Simulation summary

InGa2B2As5 (I-4m2); PET-MAD-S 1.6 (machine-learned potential); elastic constant C44: 65.14 GPa; Poisson's ratio (Hill average): 0.235; Vickers hardness (empirical estimate): 7.975 GPa; longitudinal speed of sound in a polycrystal: 5.285 km/s; transverse speed of sound in a polycrystal: 3.109 km/s; elastic Debye temperature: 379.4 K
TaSi7C8 (R3m); MACE-MPA-0 (machine-learned potential); elastic constant C44: 90.49 GPa; Poisson's ratio (Hill average): 0.257; longitudinal speed of sound in a polycrystal: 9.054 km/s; transverse speed of sound in a polycrystal: 5.177 km/s; elastic Debye temperature: 769.4 K
Pb2SnS3 (P-3m1); GGA-PBEsol (remark: doubtful); elastic constant C44: 51.60 GPa; Poisson's ratio (Hill average): 0.266; longitudinal speed of sound in a polycrystal: 3.870 km/s; transverse speed of sound in a polycrystal: 2.187 km/s; elastic Debye temperature: 247.5 K
lead zirconate titanate 50/50 (Pb2ZrTiO6) (P4/mmm); SevenNet-l3i5 (machine-learned potential); elastic constant C44: 69.07 GPa